formula, space group, theory, result
monoclinic Ta3Nb7, "C2/m, #12", r²SCAN, transport spin polarisation P_t (negative for minority spin) 0.00 %; min. plasma freq. over all directions 7.09 eV; ω_p (maximum over directions) 7.20 eV; ρλ 5.3 10⁻¹⁶ Ω m²; best-axis resistivity scaling figure of merit ρ_0 × λ 5.2 10⁻¹⁶ Ω m²; ρλ figure of merit along the least favorable axis 5.4 10⁻¹⁶ Ω m²
tetragonal Na2BaGeO4, "I-42m, #121", HSE06, calculated minimum vertical gap between the valence and conduction bands 5.35 eV
MgSi16O32, P2/m, HSE06, calculated minimum vertical gap between the valence and conduction bands 3.30 eV
SrTa2O6, Pnma, r²SCANh, optical dielectric constant 4.26; wavenumber of the lowest optical phonon at the Γ point 44 cm⁻¹; maximum zone-center phonon frequency with LO-TO splitting 925 cm⁻¹